Computed values

1. bare Ir(111), ordered monolayer of the carboxylic acid C7HF5O2 (R-COOH → RCOO* + ½ H2, R = pentafluorophenyl), 3.14 molecules per nm², 2 per cell: optB88-vdW on rev-vdW-DF2 geometries (remark: not checked against measurements; noisy by about 0.05 eV) bare-surface work function Φ_0 5.78 eV
2. bare Ni(111) surface, ordered monolayer of the phosphonic acid C11H25O4P (R-PO(OH)2 → RPO3H* + ½ H2, R = 11-hydroxyundecyl), 4.81 molecules per nm², 1 per cell: optB88-vdW on rev-vdW-DF2 geometries (remark: not checked against measurements; noisy by about 0.05 eV) bare-surface work function Φ_0 5.39 eV
3. bare Ti(0001) surface, ordered monolayer of the phosphonic acid C8H19O3P (R-PO(OH)2 → RPO3H* + ½ H2, R = octyl), 3.37 molecules per nm², 1 per cell: optB88-vdW on rev-vdW-DF2 geometries (remark: not checked against measurements; r2SCAN+rVV10's magnetism here may be an artefact; noisy by about 0.05 eV) bare-surface work function Φ_0 4.58 eV
4. bare (110)-oriented NiAl surface, ordered monolayer of the phosphonic acid C8H19O3P (R-PO(OH)2 → RPO3* + H2, R = octyl), 3.46 molecules per nm², 2 per cell: rev-vdW-DF2 (remark: not checked against measurements) bare-surface work function Φ_0 4.91 eV
5. bare W(110) surface, ordered monolayer of the carboxylic acid C7H5F9O2 (R-COOH → RCOO* + ½ H2, R = 1H,1H,2H,2H-perfluorohexyl), 2.83 molecules per nm², 1 per cell: optB88-vdW on rev-vdW-DF2 geometries (remark: not checked against measurements; noisy by about 0.05 eV) bare-surface work function Φ_0 5.08 eV
6. bare Ta(110) surface, ordered monolayer of the alcohol C10H5F17O (R-OH → RO* + ½ H2, R = 1H,1H,2H,2H-perfluorodecyl), 2.61 molecules per nm², 1 per cell: optB88-vdW on rev-vdW-DF2 geometries (remark: not checked against measurements; noisy by about 0.05 eV) bare-surface work function Φ_0 4.99 eV
7. bare Pt(111) surface, ordered monolayer of the alkyne C20H38 (R-C≡CH → RCC* + ½ H2, R = octadecyl), 5 molecules per nm², 1 per cell: optB88-vdW on rev-vdW-DF2 geometries (remark: not checked against measurements; noisy by about 0.05 eV) bare-surface work function Φ_0 5.99 eV
8. bare Rh(111) surface, ordered monolayer of the thiol C10H5F17S (R-SH → RS* + ½ H2, R = 1H,1H,2H,2H-perfluorodecyl), 2.3 molecules per nm², 1 per cell: optB88-vdW on rev-vdW-DF2 geometries (remark: not checked against measurements; noisy by about 0.05 eV) bare-surface work function Φ_0 5.47 eV
9. bare Al(111), ordered monolayer of the alkyne C14H26 (R-C≡CH → RCC* + ½ H2, R = dodecyl), 3.63 molecules per nm², 1 per cell: BEEF-vdW on rev-vdW-DF2 geometries (remark: not checked against measurements) bare-surface work function Φ_0 4.28 eV
10. bare (100)-oriented TiC surface, ordered monolayer of the carboxylic acid C5H10O2 (R-COOH → RCOO* + ½ H2, R = butyl), 4.29 molecules per nm², 2 per cell: optB88-vdW on rev-vdW-DF2 geometries (remark: not checked against measurements; noisy by about 0.05 eV) bare-surface work function Φ_0 4.70 eV
11. bare (001) facet of the β polymorph of Mo2N, ordered monolayer of the phosphonic acid C6H7O3P (R-PO(OH)2 → RPO3H* + ½ H2, R = phenyl), 3.69 molecules per nm², 2 per cell: BEEF-vdW on rev-vdW-DF2 geometries (remark: not checked against measurements; r2SCAN+rVV10's magnetism here may be an artefact) bare-surface work function Φ_0 4.06 eV